r2SCAN gives tetragonal Nb6PtGa in I4/mmm a Nb 4d orbital occupancy per atom of 4.2, a band center ε_4d − EF of occupied Nb states of -1.97 eV, a Pt 5d orbital occupancy per atom of 8.8, a band center ε_5d − EF of occupied Pt states of -3.92 eV, a Ga 4s orbital occupancy per atom of 1.1 and a band center ε_4s − EF of occupied Ga states of -6.86 eV.
r2SCAN gives Ru2Zn3Sn2 in Pnma a Ru 4d orbital occupancy per atom of 7.8, a band center ε_4d − EF of occupied Ru states of -2.16 eV, a Zn 3d orbital occupancy per atom of 10, a band center ε_3d − EF of occupied Zn states of -7.46 eV, a Sn 5s orbital occupancy per atom of 1.5 and a band center ε_5s − EF of occupied Sn states of -7.74 eV.
r²SCAN+U gives triclinic La2ZnCrO6 in P-1 a Cr 3d orbital occupancy per atom of 3.9, a mean energy of the filled chromium 3d states measured from the valence band edge of -2.92 eV, an O 2p orbital occupancy per atom of 4.9 and a mean energy of the filled oxygen 2p states measured from the valence band edge of -2.61 eV.
r2SCAN predicts that cubic La4NiAl12 in Im-3m has a La 5d orbital occupancy per atom of 2.8, a band center ε_5d − EF of occupied La states of -2.37 eV, a La 4f orbital occupancy per atom of 0.1, a band center ε_4f − EF of occupied La states of -1.44 eV, a Ni 3d orbital occupancy per atom of 8.9 and a band center ε_3d − EF of occupied Ni states of -2.18 eV.
r2SCAN predicts that In5GaSn2 in Pbam has an In 5s orbital occupancy per atom of 1.3, a band center ε_5s − EF of occupied In states of -4.44 eV, an In 5p orbital occupancy per atom of 1.7, a band center ε_5p − EF of occupied In states of -3.78 eV, a Ga 4s orbital occupancy per atom of 1.4 and a band center ε_4s − EF of occupied Ga states of -5.24 eV.
r²SCAN+U predicts that triclinic K2Co(H2P2O7)2·2H2O in P-1 has a P 3p orbital occupancy per atom of 1.1, a mean energy of the filled phosphorus 3p states measured from the valence band edge of -6.27 eV, an O 2p orbital occupancy per atom of 5.0 and a mean energy of the filled oxygen 2p states measured from the valence band edge of -3.95 eV.
r2SCAN gives tetragonal La2ScNi2 in P4/mbm a La 5d orbital occupancy per atom of 2.5, a band center ε_5d − EF of occupied La states of -1.86 eV, a La 4f orbital occupancy per atom of 0.2, a band center ε_4f − EF of occupied La states of -1.37 eV, a Sc 3d orbital occupancy per atom of 1.7 and a band center ε_3d − EF of occupied Sc states of -1.19 eV.
r²SCAN+rVV10 gives cubic Ba3GaO in Pm-3m an O 2p orbital occupancy per atom of 5.3 and a band center ε_2p − EF of occupied O states of -3.78 eV.
r2SCAN gives Y3Ni4Sn2 in C2/m a Sn 5p orbital occupancy per atom of 3.2 and a band center ε_5p − EF of occupied Sn states of -3.18 eV.
r2SCAN gives rhombohedral Ba6SrCa8 in R-3 a Ba 5p orbital occupancy per atom of 6.0 and a band center ε_5p − EF of occupied Ba states of -14.63 eV.
r²SCAN+rVV10 predicts that monoclinic Rb2CeBiSe4 in P2/m has a Rb 4p orbital occupancy per atom of 6.0, a mean energy of the filled rubidium 4p states measured from the valence band edge of -11.82 eV, a Ce 5d orbital occupancy per atom of 1.7, a Ce 4f orbital occupancy per atom of 1.2, a mean energy of the filled cerium 4f states measured from the valence band edge of -0.26 eV and a Bi 6s orbital occupancy per atom of 2.0.
r²SCAN+rVV10 predicts that monoclinic SrPtAuBi2 in P21/m has a Pt 5d orbital occupancy per atom of 9.2, a band center ε_5d − EF of occupied Pt states of -3.34 eV, an Au 5d orbital occupancy per atom of 9.7, a band center ε_5d − EF of occupied Au states of -4.66 eV, a Bi 6s orbital occupancy per atom of 1.8 and a band center ε_6s − EF of occupied Bi states of -11.20 eV.
r2SCAN gives orthorhombic Ni6Cu5As in Immm a Ni 3d orbital occupancy per atom of 8.9, a band center ε_3d − EF of occupied Ni states of -1.67 eV, a Cu 3d orbital occupancy per atom of 9.7, a band center ε_3d − EF of occupied Cu states of -2.85 eV, an As 4s orbital occupancy per atom of 1.6 and a band center ε_4s − EF of occupied As states of -12.73 eV.
r²SCAN+rVV10 predicts that 4Hb-TaS2 in P63/mmc has a Ta 5d orbital occupancy per atom of 3.8, a S 3p orbital occupancy per atom of 4.4 and a band center ε_3p − EF of occupied S states of -3.75 eV.
r2SCAN gives monoclinic TiPd6Au2 in C2/m a Ti 3d orbital occupancy per atom of 2.6, a band center ε_3d − EF of occupied Ti states of -2.68 eV, a Pd 4d orbital occupancy per atom of 9.3, a band center ε_4d − EF of occupied Pd states of -2.66 eV, an Au 5d orbital occupancy per atom of 9.6 and a band center ε_5d − EF of occupied Au states of -4.68 eV.
r2SCAN gives monoclinic Sc3Ru2Ga4 in C2/m a Ga 4p orbital occupancy per atom of 2.3 and a band center ε_4p − EF of occupied Ga states of -2.77 eV.